Computed values

## Fe7PtPd6 in P4/mmm
SevenNet-l3i5 (machine-learned potential) results
shear modulus (Hill average): 49.29 GPa
Young's modulus (Hill average): 133.9 GPa
elastic constant C11: 218.2 GPa
elastic constant C12: 83.66 GPa
elastic constant C13: 150.1 GPa
elastic constant C33: 272.3 GPa

## La in Im-3m
CHGNet 0.3.0 (machine-learned potential) results
remark: doubtful: the cell is unstable against strain in DFT
shear modulus (Hill average): 6.85 GPa
Young's modulus (Hill average): 18.12 GPa
Poisson's ratio (Hill average): 0.323
longitudinal speed of sound in a polycrystal: 2.063 km/s
transverse speed of sound in a polycrystal: 1.055 km/s
elastic Debye temperature: 105.2 K
experiment: La (P63/mmc): Poisson's ratio = 0.288 (derived from other measured elastic data); La (dhcp, P63/mmc): shear modulus = 14.9 GPa, Young's modulus = 38 GPa, Debye temperature = 142 K; La (hexagonal, P63/mmc): longitudinal speed of sound = 2770 m/s (293 K); La (α, P63/mmc): transverse speed of sound = 1540 m/s

## ordered In0.5Al0.5P in P-4m2
PET-OMat-S (machine-learned potential) results
shear modulus (Hill average): 37.57 GPa
Young's modulus (Hill average): 95.83 GPa
elastic constant C11: 129.6 GPa
elastic constant C12: 30.99 GPa
elastic constant C13: 54.11 GPa
elastic constant C33: 102.2 GPa

## B2PN in P-4m2
PET-OMAD-S (machine-learned potential) results
shear modulus (Hill average): 188.5 GPa
Young's modulus (Hill average): 440.9 GPa
elastic constant C11: 436.4 GPa
elastic constant C12: 58.93 GPa
elastic constant C13: 134.3 GPa
elastic constant C33: 491.4 GPa